Ge(OH)3–SiH3 + H2O (aqueous Ge–Si cleavage, SiGe cluster model), microsolvated by 3 additional waters, in pure water, associative channel
functional: ωB97M-V/SMD//B3LYP-D4
remark: this method missed its lab check
ΔG_RC relative to isolated reactants (T = 25 °C): 13.2 kJ/mol
Gibbs energy change from the separated reactants to the first intermediate (adduct) at 25 °C: 85.7 kJ/mol
relative free energy of TS2 at 25 °C (Ge-Si cleavage, separated reactants taken as zero): 171.9 kJ/mol
G(INT2) − G(separated reactants) at 25 °C (bond broken, new group on the center): 168.0 kJ/mol
Gibbs energy ΔG of the post-reactive complex relative to the reactants at infinite separation (25 °C): -5.6 kJ/mol

initially clean anatase TiO2(101) after adsorption of 3.4 HCl/nm², surface area of 1.16 nm² per cell
functional: r2SCAN+rVV10
HOMO level of the slab relative to vacuum: -8.05 eV
LUMO energy of the slab with respect to the vacuum level: -5.64 eV

reaction MoH((CH3)3CN)2Cl* → Mo((CH3)3CN)2Cl* + H* on Mo(110)
functional: harmonic transition-state theory on optB88-vdW//rev-vdW-DF2
remark: the same calculation in rev-vdW-DF2 missed its lab check on barriers
log10(k_rev/s⁻¹) at 300 °C, per site at unit coverages: 10.9

low-density a-InGaZnO4 (ρ = 5.53 g/cm³), O atom (bonded to 2 In, 1 Ga and 1 Zn; 3.04 Å from the defect) at an O vacancy holding one H (charge -1; as H on metal; the missing O was bonded to 1 In, 1 Ga and 2 Zn; nearest metals Zn at 1.9 Å, Ga at 1.9 Å, In at 2.3 Å, Zn at 2.4 Å and Ga at 3.5 Å)
functional: r2SCAN meta-GGA
remark: such values missed their lab check; a learned potential made the glass; it may ionize in a larger cell; metals trap two of the electrons, and in HSE06 such forms are almost never as stable as charge +1
¹⁷O quadrupolar coupling constant C_Q: -3.76 MHz
EFG asymmetry parameter η: 0.39

magnesium- and hafnium-codoped wurtzite AlN, with 12.5% and 12.5% of cation sites occupied, respectively, fully relaxed, single Al36Mg6Hf6N48 SQS
functional: HSE06 hybrid DFT
remark: the same calculation in r2SCAN+rVV10 missed its lab check
thickness-mode electromechanical coupling coefficient kt²: 19.0 %

Cu (111), bare, reaction HfCp2Cl2 → Hf(C5H5)2Cl* + Cl* (HfCp2Cl2 = dichlorobis(cyclopentadienyl)hafnium) at a full inhibitor layer of acetylacetone (enol) (bound by Hacac → C5H7O2* + ½ H2; 2.7 per nm²), less one molecule per cell,, A = 1.48 nm² per cell
functional: rev-vdW-DF2//r2SCAN+rVV10
remark: not checked against measurements; a lower path may exist; the inhibitors move aside, over an unknown barrier
TS energy relative to separated reactants: -0.07 eV
activation energy from the adsorbed state: 0.77 eV
shift of the transition-state energy by the inhibitor, inhibited less uninhibited surface, each at its best site: 0.15 eV

AlHCl2 adsorbate on RuAl(100), Al-terminated
functional: RPBE//rev-vdW-DF2
remark: the same calculation in rev-vdW-DF2 missed its lab check
adsorption energy E_ads (negative = bound): -1.84 eV
formation energy referenced to solid Al and gas-phase HCl and H2: -3.46 eV

otherwise H-covered 4H-SiC(000-1) with bilayer steps, reaction SiH3* + H* → SiH2* + H2(g) (elimination from an adsorbed fragment; the group's H leaves with the other site's H, and its Si atom bonds to that site) at an atom of a step's edge and a top atom bonded to it (Si-SiH3 and C-H), 2.62 nm² cell
functional: transition-state theory on HSE06-D3(BJ)//r2SCAN+rVV10
remark: not checked against measurements
lg(k/s⁻¹) at 1100 °C: -0.7
lg(k/s⁻¹) at 1350 °C: 1.4
lg(k/s⁻¹) at 1600 °C: 3.0

amorphous Al2O3 with 7.2×10¹⁴ OH/cm², reaction O-[C3H9Si]* + MoO2Cl2 → O-MoO2Cl* + [C3H9Si]Cl at a full inhibitor layer of (diethylamino)trimethylsilane (bound by SiMe3(NEt2) + H* → SiC3H9* + C4H11N; 2.7 per nm²), less one molecule per cell,, 1.11 nm² periodic slab, gas held at 10 Pa
functional: transition-state theory on r2SCAN+rVV10
remark: not checked against measurements; one patch of a glass that a learned potential made; the slab has a lower form; with estimated vibrations
log₁₀ of the Arrhenius prefactor for the surface reaction starting from the adsorbed state, in s⁻¹, at 400 °C: 12.2
log k (base 10, k in s⁻¹) for the surface reaction from the adsorbed state at 400 °C: 0.8

Si0.5Ge0.5(100)-(2×1), with one Cl on each dimer atom, reaction GeH4 → GeH3* + H*, 1.22 nm² cell
functional: HSE06-D3(BJ)//r2SCAN+rVV10
remark: not checked against measurements; one random arrangement of the alloy
energy change of reaction from isolated reactants to adsorbed products: 0.19 eV

otherwise hydrogen-covered silicon (001)-(2×1) surface with SB steps in the rebonded configuration, reaction Si2H5* + H* → SiH2* + SiH4(g) (elimination from an adsorbed fragment; the group's SiH3 leaves with the other site's H) at two neighbouring rebonded atoms at a step's foot (Si-Si2H5 and Si-H), A = 4.73 nm² per surface cell
functional: r2SCAN+rVV10
remark: not checked against measurements
barrier height: 2.60 eV
reverse reaction barrier relative to the adsorbed product state: 1.54 eV

organosilicate glass (SiCOH) with two methyl groups to three Si (modelled as Si27C18O45H54), reaction Si-CH3 + HCl → Si-Cl + CH4 of one molecule with one Si-CH3 bond, at one 1.84 Å bond picked as typical, with the attacked Si bonded to 3 O and 1 C, and the leaving C to 3 H and 1 Si at angles of 107°, 112° and 113° to the bond, before the molecule comes
functional: r2SCAN+rVV10
remark: the glass is a bond-switching model
Bader charge on Si at the site of attack: 3.15 e
leaving C Bader charge: -0.76 e